{"formula": "tetragonal zinc tetraphosphide", "sg": "P41212, tetragonal", "case": "uniaxial strain ε = -2.4% along [100]", "xc": "PBE0@PBE", "theoretical Eg [eV]": 1.93}
{"formula": "orthorhombic Ga4TeSeS2", "sg": "Fmm2, orthorhombic", "case": "uniaxial strain ε = -1.5% along [001]", "xc": "DFT-r2SCAN", "theoretical Eg [eV]": 0.23}
{"formula": "MgZnO2", "sg": "P3m1", "xc": "DFT-r2SCAN", "theoretical Eg [eV]": 2.31, "experimental value": "Mg0.5Zn0.5O (alloy): band gap = 4.5 eV (film)"}
{"formula": "rhombohedral AlBiSc2O6", "sg": "R32, rhombohedral", "xc": "DFT-r2SCAN", "theoretical Eg [eV]": 1.97}